Simulation summary

CsLiO (space group P63/mmc) was studied in optB88-vdW, where its hole mass (harmonic mean over directions) equals 0.832 m_e, its shear modulus (Hill average) equals 23.61 GPa, its Young's modulus (Hill average) equals 59.84 GPa, its elastic constant C11 equals 81.73 GPa and its elastic constant C12 equals 31.48 GPa.
Within GGA-PBE, a sheet of Sb2Te3 is found to have a mean in-plane Young's modulus of the sheet of 55.66 N/m.